First-principles data

## Nb1 O12 P4 in No. 15, calculated at 600 K
DFT-r2SCAN results
100 × τ_4ph⁻¹/τ_total⁻¹ for heat-carrying modes: 16
percentage contribution of tunneling to thermal conductivity: 38